DFT results

Calculations on Ar$_{\mathrm{i}}$ in Ta in Im-3m, cubic (p(Ar) = 1 bar, compound formation neglected) with r2SCAN+rVV10 on rescaled r2SCAN geometries (remark: not checked against measurements) yield a log10 of the equilibrium concentration of dissolved Ar in atoms per host atom at 100 °C of -121.2, a log10 of the equilibrium concentration of dissolved Ar in atoms per host atom at 400 °C of -70.1 and a log10 of the equilibrium concentration of dissolved Ar in atoms per host atom at 800 °C of -46.4.